Simulation summary

Compound  Space group  System  Theory  Remark  Result
gaseous AlMe3(py)  -  name: trimethyl(pyridine)aluminium  binary-encounter-Bethe (BEB) theory on Hartree-Fock orbitals with an ωB97M-V threshold  not checked against measurements  total electron impact ionisation cross-section at 10 eV 0.329 Å²; total electron impact ionisation cross-section at 12 eV 1.28 Å²; total electron impact ionisation cross-section at 15 eV 3.80 Å²; total electron impact ionisation cross-section at 20 eV 9.02 Å²; total electron impact ionisation cross-section at 30 eV 16.6 Å²; total electron impact ionisation cross-section at 50 eV 22.8 Å²
Ru  P63/mmc  Ag on Ru's site at the basal ⟨a⟩ edge dislocation, Burgers vector 1/3⟨11-20⟩, line along ⟨1-100⟩, glide plane (0001), one defect per 9.3 Å of line  PBEsol  -  Ag nearest-neighbour distance at the dislocation core 2.59 Å; net charge of Ag at the dislocation core from Löwdin population analysis 0.48 e; separation between the most favourable binding site and the centre of the dislocation core 1.8 Å; excess Voronoi volume of the lowest-energy site, evaluated in the undecorated dislocation core 8.9 %
cyclic fragment cyclo[CH(SiI2)CHCHCHCH] on Ru/Si-terminated RuSi(110) with CsCl-type structure  -  -  RPBE//rev-vdW-DF2  the same calculation in rev-vdW-DF2 missed its lab check  E_f (vs. HI(g), SiH4(g), CH4(g), H2(g)) 4.79 eV
a-InGaZnO4  -  In atom (bonded to 5 O at 2.07 to 2.24 Å), defect-free, quenched sample 3  r2SCAN  such values missed their lab check, which had only other elements; a learned potential made the glass  ¹¹⁵In quadrupole coupling C_Q (eQV_zz/h) 281 MHz; EFG asymmetry parameter η 0.21
regular Al-Sn bond near the interface of amorphous Al2O3 on SnO(001)  -  0.7 Å into the SnO from interface 1, total charge 0, reaction: Al-Sn + H2 → Al-H + H-Sn  r2SCAN+rVV10 + harmonic transition-state theory  one path at one site in one model; the reactants have a lower arrangement; only H's modes are counted; no tunnelling; not checked against measurements  hydrogen/deuterium rate ratio of the forward reaction at 125 °C 3.1; hydrogen/deuterium rate ratio of the forward reaction at 400 °C 2.4
Ga6Y  P4/nbm, No. 125  r2SCAN structure  r2SCAN + Boltzmann transport with a constant mean free path  not checked against measurements  orbital magnetoresistance with the field perpendicular to the current (three-axis average, field × mean free path = 100 T nm) 3.7 %; orbital magnetoresistance with the field perpendicular to the current (three-axis average, field × mean free path = 1000 T nm) 100 %; orbital LMR at B × MFP = 100 T nm (mean of three axes) 0.59 %; orbital LMR at B × MFP = 1000 T nm (mean of three axes) 7.1 %
N(Si)2 dangling-bond defect near the interfaces of Si3N4 with the polar faces of Al0.25Ga0.75N  -  3.3 Å into the amorphous Si3N4 from interface 2, the N face, (000-1), of Al0.25Ga0.75N against Si3N4, total charge 0, reaction: N• + H2 → N-H + H  HSE06  one path at one site in one model; the released atom ends up bonded, not free; an end point may not be fully relaxed; the path dips below its end; the reactants have a lower arrangement; not checked against measurements  reaction energy -1.52 eV
the gas-phase dissociative electron attachment e⁻ + PdCp(NH2) → PdCp + NH2⁻  -  -  ωB97M-V//ωB97X-D3(BJ)  not checked against measurements; a structure keeps a stray imaginary mode  reaction threshold energy from thermochemistry at 0 K 1.40 eV
C54-titanium disilicide  -  diffusion of silicon-site boron via silicon vacancies, path: the lowest for long-range travel along one line  PBEsol  a rival form or path lies close; not checked against measurements  lowest principal value of the elastic dipole difference, saddle point minus orientation-averaged ground state (positive = expansive) -3.0 eV; second-largest eigenvalue of the migration dipole tensor P_sad − ⟨Pgs⟩, ground state averaged over its orientations, positive sign for dilation 0.0 eV; max. principal value of the migration dipole tensor, transition state minus orientational average of the ground state (> 0 for expansion) 1.5 eV
bcc Ta Σ13(510)[001] symmetric tilt GB  -  -  r2SCAN  not checked against measurements  work of separation relative to the crystal's relaxed free surfaces 4.16 J/m2; single-crystal cleavage work parallel to the boundary planes 5.55 J/m2
Ag4 cluster on Cu(111)  -  lowest form found, unreacted with the surface  PBEsol  the same calculation in r2SCAN+rVV10 missed its lab check  average adatom–adatom binding energy per atom of the cluster, isolated-adatom reference (positive = attractive) 0.16 eV; energy to remove one atom from the cluster as an isolated adatom 0.31 eV; energy per metal atom referenced to the bulk phase of the metal 0.30 eV; per-atom atomization energy of the supported cluster, to free atoms and the bare surface 2.79 eV; splitting energy into 2-atom + 2-atom adsorbed clusters 0.40 eV
SiHBr2* → SiHBr* + Br* on the Si-terminated NbSi2(10-12) surface  -  -  rev-vdW-DF2  this method missed its lab check; no saddle, as the path falls straight to the products; the top lies below the separated reactants or products  forward barrier on the proposed reaction coordinate, measured from the adsorbed reactant -0.04 eV
amorphous In-Ga-Zn oxide (In:Ga:Zn = 3:1:1)  -  O atom (bonded to 3 In and 1 Zn; 3.46 Å from the defect) at interstitial H (charge -1; as H on metal; nearest metals Ga at 1.6 Å, Ga at 2.1 Å, Ga at 3.1 Å, In at 3.2 Å and In at 3.2 Å)  HSE06 on r2SCAN geometries  such values missed their lab check; a learned potential made the glass; usually not the lowest form at this charge  oxygen-17 quadrupolar coupling C_Q 3.01 MHz
single copper adatom on one pseudomorphic layer of Cu on Rh(111)  -  -  PBEsol  the added element's arrangement is assumed  minimum adatom–Cu distance in the ground-state adsorption geometry 2.34 Å; height h at the preferred adsorption site, above the top atom of the clean surface 1.70 Å; q_Bader at the most stable adsorption site 0.00 e; adatom local spin magnetic moment, magnitude, by Hirshfeld analysis at the energetically most favorable site 0.00 Bohr magnetons; relative energy of the hcp site with respect to the fcc site 0.027 eV
amorphous In-Ga-Zn oxide (In:Ga:Zn = 1:1:4)  -  In atom (bonded to 5 O; 3.78 Å from the defect) at an O vacancy (charge 0; the missing O was bonded to 1 In, 1 Ga and 1 Zn; nearest metals In at 1.9 Å, Zn at 2.0 Å, Ga at 2.0 Å, Zn at 3.2 Å and Zn at 3.3 Å)  HSE06 on r2SCAN geometries  such values missed their lab check, which had only other elements; a learned potential made the glass; it may ionize in a larger cell  ¹¹⁵In quadrupole coupling C_Q (eQV_zz/h) 346 MHz
TaN  P-6m2  Ni migration by the vacancy mechanism, on Ta's site, paired with a vacancy of Ta, rich limits set by the pure elements or spontaneous vacancies, ignoring other compounds  RPBE on r2SCAN geometries  the same calculation in r2SCAN missed its lab check; a lower path may be missing; diffusion in real samples may be far faster  diffusion activation energy at the equilibrium vacancy concentration under Ta-rich conditions 5.33 eV; diffusion activation energy at the equilibrium vacancy concentration under N-rich conditions 3.44 eV
amorphous ternary oxide containing gallium and zinc in a mole ratio of 5 to 1  -  Ga atom (bonded to 4 O at 1.81 to 1.88 Å), defect-free, quenched sample 2  HSE06 on r2SCAN geometries  such values missed their lab check; a learned potential made the glass  NQCC C_Q for Ga-71 -17.2 MHz
wurtzite Zn0.67Mg0.33O with Al on 12.5% of the cation sites and compensating vacancies on 6.25% of the cation sites  -  stress-free, one quasi-random Zn23Mg16Al6O48 cell  r2SCAN  the same calculation in r2SCAN+rVV10 missed its lab check  high-frequency relative permittivity ε∞ perpendicular to c 3.33; high-frequency relative permittivity ε∞ along c 3.40
α-cristobalite SiO2(101) slab bearing 4.9 single silanols (≡Si-OH) per square nanometer of surface  -  band of the Si-O stretch of OH bonded to Si (mixed with the motion of the slab's own bonds; the higher in wavenumber of 2 such; one mode per cell) at the reacting site after the step O-H* + MoOCl4 → O-MoOCl3* + HCl, 1.6 nm² cell  PBEsol  the product may have lower forms  mean internuclear distance r of the bonds taking part in the stretch 1.625 Å
wurtzite-structure AlN containing 8.33 at.% magnesium and 8.33 at.% silicon relative to total cations  -  (0001) film at 0% biaxial strain, one quasi-random Al40Mg4Si4N48 cell  LDA  not checked against measurements  ε11^S (static, ⊥ c) 8.26; static k value along c at fixed strain 9.73
amorphous In-Ga-Zn-O (In:Ga:Zn = 10:1:1)  -  In atom (bonded to 6 O; 3.81 Å from the defect) at interstitial H (charge +1; as a hydroxyl; nearest metals In at 2.6 Å, In at 2.6 Å, Ga at 2.7 Å, In at 3.1 Å and Zn at 3.2 Å)  LAK on r2SCAN geometries  such values missed their lab check, which had only other elements; a learned potential made the glass  ¹¹⁵In quadrupole coupling C_Q (eQV_zz/h) 210 MHz
gaseous In(dmae)  -  name: (2-dimethylaminoethoxo)indium  binary-encounter-Bethe (BEB) theory on Hartree-Fock orbitals with an ωB97M-V threshold  not checked against measurements  total electron impact ionisation cross-section at 8 eV 0.0494 Å²; total electron impact ionisation cross-section at 10 eV 0.626 Å²; total electron impact ionisation cross-section at 12 eV 1.42 Å²; total electron impact ionisation cross-section at 15 eV 2.90 Å²; total electron impact ionisation cross-section at 20 eV 6.26 Å²; total electron impact ionisation cross-section at 30 eV 11.6 Å²
substitutional Mg atom in the top layer of Pd(111)  -  -  r2SCAN+rVV10 on rescaled rev-vdW-DF2 geometries  the same calculation in rev-vdW-DF2 missed its lab check on pure metals  substitution energy of Mg for Pd relative to bulk Mg and bulk Pd -2.19 eV; segregation energy E_seg with respect to the same type of site at a depth of 4.5 Å (negative if this site is favoured) -0.02 eV
Si36F8O68 model of FSG (SiOF) containing 7 atom % F  -  one H2 molecule, at one cell's bottleneck, in a ring of 8 Si and 8 O atoms, centred 1.83 Å from the nearest atom of the undisturbed glass, closest contact H to F 2.09 Å  r2SCAN+rVV10  not checked against measurements; the glass is a bond-switching model  activation energy of permeability (peak of the lowest-barrier path across the glass, gas-phase reference) 0.38 eV; energy barrier for diffusion along the easiest path through the glass (highest point minus lowest-energy site) 0.51 eV; zero-point energy (ZPE) correction to the energy barrier for permeation 0.10 eV